Calculations on the gas-phase reaction AgCl(C2H4) → AgCl + C2H4 with a collision-limit estimate on r2SCAN-D4//PBE0-D3(BJ) (remark: not checked against measurements) yield a log10 of an upper bound on the high-pressure rate constant in s⁻¹ at 200 °C of 2.8, a log10 of an upper bound on the high-pressure rate constant in s⁻¹ at 300 °C of 5.3 and a log10 of an upper bound on the high-pressure rate constant in s⁻¹ at 400 °C of 7.0.

Calculations on gaseous TeOCl (name: chlorooxotellurium) with r2SCAN-D4//ωB97X-D3(BJ) (remark: not checked against measurements; a ground state's spin is unsure) yield an anion vertical electron detachment energy (VEDE) of 2.10 eV.

With r2SCAN+rVV10, we obtain for a surface O atom (bonded to 3 Ru, and to Al of the adsorbate; 0.1 Å above the adsorbate-free surface's top heavy atom) beside intact adsorbed AlMe3 on Ru(0001)-(2×2) with 0.25 ML of O in hcp sites (coverage 0.99 per nm²) (remark: partly dissociated, with a bond stretched by over 18%; at best metastable, as a reacted form is lower) a min. O-Ru bond distance of 2.02 Å, a largest bonded O–Ru distance of 2.15 Å and a length of the O-Al bond to the adsorbed species of 1.86 Å.

With HSE06-D3(BJ)//r2SCAN+rVV10, we obtain for the etch step (*N)3SiF + HF(g) → (*N)2SiF2 + *NH (HF breaking the Si-N back bond) on NH2/NH-terminated a-Si3N4 (4.3 NH2 nm⁻², 4.3 NH nm⁻²) (at the Si that starts bonded to F at 1.60, N at 1.73, N at 1.76 and N at 1.78 Å, whose 1.78 Å bond breaks, 1.16 nm² cell) (remark: r2SCAN+rVV10 missed its lab check on barriers; its edge-sharing tetrahedra may be unusually reactive; one patch of a glass that a learned potential made; one site of one small amorphous model; the surface is metastable, as it has a lower form) an intrinsic activation barrier (referenced to the adsorbed reactants) of 1.33 eV, a transition-state energy relative to the separated reactants of 0.57 eV and a reverse barrier of 2.50 eV.

With HSE06-D3//r2SCAN+rVV10, we obtain for HBr adsorption on OH- and H-covered Si(100)-2×1, one OH and one H per dimer, all OH on the same side of the row (coverage 0.85 per nm², intact) (remark: not checked against measurements; at best metastable, as a reacted form is lower in r2SCAN+rVV10) an adsorption energy (negative if bound) of -0.51 eV.

Calculations on the reaction Co(tmeda)Cl2* → Co(CH3N(CH2)CH2CH2N(CH3)CH3)Cl2* + H* on Co/Si-terminated CoSi(100) (tmeda: tetramethylethylenediamine) with harmonic transition-state theory on optB88-vdW//rev-vdW-DF2 (remark: the same calculation in rev-vdW-DF2 missed its lab check on barriers; the barrier may be far too high, as the path may not begin at the reactant's lowest pose) yield a log10 of the forward rate constant in s⁻¹ at 200 °C of 1.9, a log10 of the forward rate constant in s⁻¹ at 300 °C of 4.1, a log10 of the forward rate constant in s⁻¹ at 400 °C of 5.6, a log10 of the reverse rate constant in s⁻¹ at 300 °C, per site at unit coverages of 7.5 and a log10 of the reactive sticking coefficient at 300 °C of 0.0.

With optB88-vdW//rev-vdW-DF2, we obtain for the surface reaction CpH(ads) → Cp(ads) + H(ads) on RhAl(110) with Al/Rh termination (remark: not checked against measurements) a reaction energy with each species adsorbed separately of 0.05 eV.

With r2SCAN on HSE06 geometries, we obtain for the point defect Ga_Hf in ordered Hf0.5Zr0.5O2 [Pc] (polar orthorhombic phase, Hf and Zr in alternate (001) planes, charge -2, spin 1/2, about C1 symmetry, nucleus: O with 1 Ga at 1.96 Å, 1 Hf at 2.07 Å and 1 Zr at 2.09 Å, 1.96 Å from the atom with the most spin) (remark: this charge is never the stable one; in a test radical the isotropic part was over 25% off the all-electron value) a ¹⁷O Fermi contact term of -88.0 MHz and an anisotropic ¹⁷O hyperfine coupling constant b (A∥ = a + 2b) of -9.14 MHz.